Calculated properties

When the Mn-Pd-Cu compound Mn₂Pd₅Cu (Cmmm, orthorhombic) is calculated with r²SCAN, the enthalpy of formation is -0.36 eV/atom.
We ran r²SCAN on NaTmGeO4 (Pnma) and found that its enthalpy of formation is -2.73 eV/atom.
When Ca4BiI5 (C2/m) is calculated with HSE, the enthalpy of formation is -1.61 eV/atom.
We ran r²SCAN+U on the yttrium iron oxide YFeO₃ (R-3c, rhombohedral) and found that its enthalpy of formation is -2.80 eV/atom.